Task: estimate the ωB97M-V//PBE0-D3(BJ) result for the gas-phase reaction Al(C2H5)Br2 → AlBr2 + C2H5 (remark: not checked against measurements).
Answer: reaction enthalpy at 298 K 326.7 kJ/mol

Task: estimate the r²SCAN-D4//ωB97X-D3(BJ) result for the gas-phase ligand-exchange reaction MoOF4 + SiH(CH3)3 → MoH(O)F3 + SiF(CH3)3 (remark: not checked against measurements).
Answer: reaction enthalpy at 298 K -26.5 kJ/mol

Q: What does PBE0-D3(BJ)//ωB97X-D3(BJ) give for the gas-phase oxidative addition Pt(CH3)2(cod) + CH3OH → PtH(CH3O)(CH3)2(cod) (cod: 1,5-cyclooctadiene) (remark: the same calculation in ωB97M-V missed its lab check on transition metals' reaction enthalpies; the path may end in a higher isomer of the product)?
A: The reaction enthalpy at 298 K is 102.1 kJ/mol.

Task: estimate the PBE0-D3(BJ) result for the gas-phase reaction SeEt2 → SeHEt + C2H4 (remark: not checked against measurements).
Answer: reaction enthalpy at 298 K 107.5 kJ/mol and reaction entropy at 298 K and 1 bar 166 J/(mol K)